We ran r2SCAN+SOC on substitutional Se on the P site (site 2 of 2) in Ga4NP3 (space group Pmm2) (substituted fraction x = 1/12) (remark: doubtful: it includes the strain energy of another functional's geometry) and found that its substitutional energy is 0.26 eV. When Cd3PI3 (space group Pm) is calculated with r2SCAN+D3(BJ), the calculated largest energy gap near the Fermi level is 1.772 eV and the calculated HOMO-LUMO energy gap ΔE_HL is 1.772 eV. We ran PBEsol on Ba4PdAg3 (space group Pmm2) and found that its near-Fermi-level density of states (DOS, window half-width ≈ 0.4 eV) is 0.687 states/eV per atom. We ran r2SCAN on CsVSSe2 (space group P-1) and found that its heat of formation is -1.13 eV atom⁻¹. When Mn6Co5Ni (space group Immm) is calculated with PBEsol, the incompressibility is 212 GPa. We ran HSE06+D3(BJ) on NbPtS2Se2 (space group Pm) and found that its near-Fermi-level density of states (DOS, window half-width ≈ 0.2 eV) is 0.371 states/eV per atom. When lanthanum yttrium oxide (space group P-6m2) is calculated with r2SCAN, the calculated energy gap is 2.24 eV. When Sr2AgPdAu8 (space group P-6m2) is calculated with WC (remark: doubtful), the near-Fermi-level density of states (DOS, window half-width ≈ 0.4 eV) is 0.302 states/eV per atom. When the (11-20) surface of Hg2Zn2S3Te (space group P3m1) (10.1 Å film) is calculated with HSE06 (remark: doubtful: it includes the strain energy of another functional's geometry), the surface energy γ is 0.05 J/m2. We ran HSE06 on Tl substituting for In in Rb2NaInI4 (space group P2/m) (1 in 4) and found that its substitutional energy is -0.48 eV. We ran r2SCAN on a neutral Au-on-Al antisite (8-fold site) in La3Au8Al3 (space group P-1) (28-atom cell) and found that its near-Fermi-level density of states (DOS, window half-width ≈ 0.4 eV) is 0.485 states/eV per atom. We ran vdW-DF on N substituting for O (site 2 of 3) in Ba2Ir3O8 (space group C2/m) (1 in 16) (remark: doubtful: the average over energy may be far from the value at the Fermi level itself, and can even change the other way) and found that its near-Fermi-level density of states (DOS, window half-width ≈ 0.4 eV) is 0.454 states/eV per atom.